First-principles data

According to DFT (r2SCAN), HgLi2SeSnTe3 in Cm (+1.6% uniaxial deformation along [010]) has a strain energy E_s of 1.007 meV atom⁻¹ and a uniaxial tensile stress (negative in compression) of 0.646 GPa.

According to BEEF-vdW, NiPtAg2O4 in P2/m (-1.5% uniaxial strain along [010]) has a strain energy E_s of 1.832 meV atom⁻¹ and a uniaxial tensile stress (negative in compression) of -2.864 GPa.

At the GAM level, Hg4Se2Te3Zn in R3m (-3% biaxial strain parallel to (11-20)) shows a strain energy E_s of 10.93 meV atom⁻¹ and a mean in-plane stress σ_∥ (positive = tensile) of -1.654 GPa.

According to SG4, rock-salt lead telluride in Fm-3m (+3.6% strain along [111], no Poisson relaxation) has a strain energy E_s of 8.255 meV atom⁻¹ and a uniaxial tensile stress (negative in compression) of 2.196 GPa.